DFT results

NaAlP2Se6, neutral Na-site vacancy in a sheet, relative to the pure elements, supercell of 40 atoms
functional: SevenNet-0 (machine-learned potential)
energy of formation: 2.09 eV

Pb4Cd3SnSe8 (Pm), neutral Cd-site vacancy (site 1 of 3), relative to the pure elements, supercell of 32 atoms
functional: DFT (LDA)
remark: doubtful: it includes the strain energy of another functional's geometry
energy of formation: 1.16 eV

Pt5SiBi (P4/mmm), neutral Pt-site vacancy (11-fold site), relative to the pure elements, supercell of 28 atoms
functional: DFT-r2SCAN
energy of formation: 0.82 eV

YScSb2 (P-3m1), neutral Y vacancy, 36-atom cell, from the pure elements
functional: DFT-HSE06
remark: doubtful: it includes the strain energy of another functional's geometry
energy of formation: 4.94 eV

ordered TiNbSi1.25Ge0.75 (Pm), neutral Nb-site vacancy (next to 2 Ge, 2 Nb, 6 Si and 2 Ti), relative to the pure elements, supercell of 32 atoms
functional: DFT-r2SCAN
energy of formation: 2.03 eV

Ti2ZnGa (P4/mmm), neutral Ga-on-Zn antisite, relative to the pure elements, supercell of 32 atoms
functional: BEEF-vdW
remark: doubtful: it includes the strain energy of another functional's geometry
energy of formation: -0.50 eV

CdZn6O7 (Imm2), neutral O vacancy (site 2 of 4), 28-atom cell, from the pure elements
functional: MACE-MPA-0+D3(BJ) (machine-learned potential)
energy of formation: 4.37 eV

ZrNbGa (P4/nmm), neutral Nb-site vacancy, relative to the pure elements, supercell of 24 atoms
functional: PET-OMAD-S (machine-learned potential)
energy of formation: 1.86 eV

In2AlAsSb2 (Pm), neutral Al-site vacancy (next to 2 As and 2 Sb), relative to the pure elements, supercell of 24 atoms
functional: DFT-HSE06
remark: doubtful: it includes the strain energy of another functional's geometry
energy of formation: 3.34 eV

Mg2Cd4Se3Te3 (Cm), neutral Cd-site vacancy (site 1 of 4), relative to the pure elements, supercell of 36 atoms
functional: r2SCAN+SOC
remark: doubtful: it includes the strain energy of another functional's geometry
energy of formation: 3.11 eV

ordered Ba0.5Sr0.5MgSi (P4mm), neutral Sr-on-Mg antisite, relative to the pure elements, supercell of 24 atoms
functional: optPBE-vdW
remark: doubtful: it includes the strain energy of another functional's geometry
energy of formation: 0.99 eV

ordered YSc0.5Ga0.5N2 (C2/m), neutral H interstitial defect, relative to the pure elements, supercell of 32 atoms
functional: MACE-MPA-0+D3(BJ) (machine-learned potential)
energy of formation: -0.08 eV